r²SCAN predicts that orthorhombic GaY5N6 (Amm2) has an effective mass of electrons of 0.32 mₑ.
GGA-PBEsol gives monoclinic GaAlP2 (Cm) (uniaxial [010] strain of +2.4%, laterally clamped) (remark: doubtful) an effective mass of electrons of 0.33 mₑ.
GGA-PBEsol predicts that InGa2AlAs4 (P-4m2) (-3.6% uniaxial strain along [100]) (remark: doubtful: the gap is so narrow that the bands may be inverted) has an effective mass of electrons of 0.03 mₑ.
GGA-PBEsol gives PbSi2C3 (P63mc) (+3% biaxial strain in the (11-20) plane, other dimensions held) (remark: doubtful: the gap is so narrow that the bands may be inverted) an effective mass of electrons of 0.61 mₑ.
GGA-PBE gives rhombohedral Mg2PBr (R3m) ((11-20) biaxial strain, ε_∥ = -3%, ε_⊥ = 0) an effective mass of electrons of 0.19 mₑ.
PBE+D3(BJ) gives monoclinic WMo3S5Se3 (Cm) (remark: doubtful) an effective mass of electrons of 0.55 mₑ.
GGA-PBEsol gives Zr2HfTiO8 (Immm) (+1.6% biaxial strain in the (001) plane, other dimensions held) (remark: doubtful) an effective mass of electrons of 1.31 mₑ.
LDA gives monoclinic Hf2ZrS6 (C2/m) ((001)-plane biaxial strain: -0.5%) (remark: doubtful) an effective mass of electrons of 0.51 mₑ.
WC gives rock-salt lithium chloride (Fm-3m) ((001) biaxial strain, ε_∥ = +2%, ε_⊥ = 0) an effective mass of electrons of 0.46 mₑ.
revTPSS gives tetragonal Rb3NbSe4 (I-42m) an effective mass of electrons of 1.31 mₑ.
GGA-PBEsol predicts that PbHg3Se2Te2 (Cm) (remark: doubtful: the gap is so narrow that the bands may be inverted) has an effective mass of electrons of 0.12 mₑ.
GGA-PBEsol gives InGaO3 (R-3) (+1% biaxial strain in the (0001) plane) an effective mass of electrons of 0.17 mₑ.
r²SCAN gives cubic CdZnIn4O8 (F-43m) (+1.5% uniaxial strain parallel to [001]) an effective mass of electrons of 0.20 mₑ.
BLYP gives M'-type yttrium tantalate an effective mass of electrons of 1.90 mₑ.
GGA-PBE predicts that a sheet of InSbSeTe2 (+3% biaxial strain in its plane) has an effective mass of electrons of 0.32 mₑ.
PBE+D3 predicts that MgZnO2 (P3m1) (+1.5% uniaxial strain along [0001], other dimensions held) has an effective mass of electrons of 0.27 mₑ.
GGA-PBEsol gives monoclinic Ge5STe4 (Cm) ((001)-plane biaxial strain: +1.2%) an effective mass of electrons of 0.21 mₑ.
r²SCAN gives monoclinic Cs2GeSe3 (C2/m) an effective mass of electrons of 1.45 mₑ.
GGA-PBE gives rhombohedral Y3AlO6 (R3) an effective mass of electrons of 0.53 mₑ.
r²SCAN predicts that Sc4GaN5 (R-3m) has an effective mass of electrons of 0.34 mₑ.
WC predicts that cubic LaAlO3 (Pm-3m) (-1.5% uniaxial strain along [110]) has an effective mass of electrons of 0.54 mₑ.
r²SCAN+D3(BJ) predicts that Mg3CdZn4O8 (Pm) (+1.5% shear strain between [001] and [010]) has an effective mass of electrons of 0.25 mₑ.
LDA predicts that trigonal Ga2AlPAs2 (P3m1) ((11-20)-plane biaxial strain: +1.5%) has an effective mass of electrons of 0.06 mₑ.
r²SCAN gives orthorhombic chromium antimonate (Cmcm) (remark: not the ground state; doubtful) an effective mass of electrons of 0.42 mₑ.